Calculated properties

InAu3 (Pm-3m), neutral indium vacancy (V_{In}), 32-atom simulation cell, Au-rich chemical potentials | HSE06 hybrid DFT (remark: doubtful: it includes the strain energy of another functional's geometry) | formation energy E_f: 0.2 eV
LaCu2InO4 (P-3m1), neutral Cu-on-La antisite, 32-atom cell | HSE06 hybrid DFT | calculated largest Eg near the Fermi energy: 1.197 eV | calculated gap between the highest occupied and lowest unoccupied levels: 1.197 eV | total spin magnetic moment of the cell: 2 μB | largest atomic spin magnetic moment: 0.941 μB
ZnP2O4H4 (Pmma), neutral phosphorus self-interstitial (P_{i}), 44-atom host supercell, chemical potentials taken from the elemental phases | r2SCAN+D3(BJ)-ATM | formation energy E_f: 1.5 eV
Sc5NO5 (C2/m) | HSE06 hybrid DFT | calculated band-gap energy: 0.0 eV
SrIn5 (Cmmm) | r2SCAN meta-GGA | density of states within about 0.2 eV of the Fermi energy: 0.364 states/eV per atom
Rh2AgZn3 (Cmmm), (010) surface, 6.3 Å film | HSE06 hybrid DFT | calculated band-gap energy: 0.0 eV
PtSnHfSe6 (Cm), freestanding sheet, layer number N = 1 | HSEsol | ionization potential: 6.2 eV
Sn3InAg(001) (C2/m), slab thickness = 11.6 Å | DFT-LDA | work function φ: 4.3 eV
ZnAu2At4 (I-42m) | TASK | hole conductivity effective mass (directional harmonic mean): 0.267 mₑ
ZrN (P-62m) | r2SCAN meta-GGA | density of states within about 0.4 eV of the Fermi energy: 0.552 states/eV per atom
Al5In3P6Sb2 (Cm), neutral antimony antisite on the indium site (Sb_{In}) (site 3 of 3), 48-atom host supercell, chemical potentials taken from the elemental phases | WC (remark: doubtful: it includes the strain energy of another functional's geometry) | formation energy E_f: 2.1 eV
PtPdTe3Se, neutral Te vacancy (site 1 of 3) in a sheet, 24-atom cell, from the pure elements | rVV10 | formation energy E_f: 1.3 eV
Y2CI2 (R-3m), freestanding sheet, layer number N = 1 | HSE06+D3 | mean NN distance: 2.781 Å | out-of-plane distance between the outermost atoms: 6.913 Å | a: 3.843 Å
In2Pd3As(100) (Cmc2_1), slab thickness = 17.4 Å | PET-OMat-S (machine-learned potential) (remark: doubtful: the cells may differ in a second way, such as a distortion that only some of them made, so their differences needn't come from the stated change) | surface energy per unit area: 0.7 J m-2
NiSrGe2(001) (Cmcm), slab thickness = 6.3 Å | N12 | work function φ: 3.3 eV
InHfMg2 (P4/mmm), tungsten substitutional on hafnium (W_{Hf}), 1/8 substitution | HSE06 hybrid DFT | energy of substitution: 2.3 eV
3R-InSe, gallium substitutional on selenium (Ga_{Se}) (site 2 of 2), 1/14 substitution | DFT-LDA (remark: doubtful: it includes the strain energy of another functional's geometry) | energy of substitution: 2.8 eV
α-MoB2 | LDA (VWN) | density of states within about 0.4 eV of the Fermi energy: 0.489 states/eV per atom
Al2Ga3PSb4(11-20) (R3m), slab thickness = 8.5 Å | DFT (PBEsol) | surface energy per unit area: 0.5 J m-2
Ga5PAs2Sb2 (P1), neutral interstitial lithium atom (Li_{i}), 30-atom supercell | HSE06 hybrid DFT | calculated largest Eg near the Fermi energy: 0.902 eV | calculated gap between the highest occupied and lowest unoccupied levels: 0.000 eV
Zn3AuPd2 (P4/mmm) | r2SCAN meta-GGA | density of states within about 0.4 eV of the Fermi energy: 0.285 states/eV per atom
FeNbGe(010) (Pnma), slab thickness = 9.5 Å | HSE06 hybrid DFT | calculated band-gap energy: 0.0 eV
A-type Sm2O3(0001), slab thickness = 5.8 Å | PET-OMat-S (machine-learned potential) | surface energy per unit area: 0.8 J m-2
LuOBr (R-3m), freestanding sheet, 2 monolayers | r2SCAN+D3(BJ) | electron affinity (EA): 3.2 eV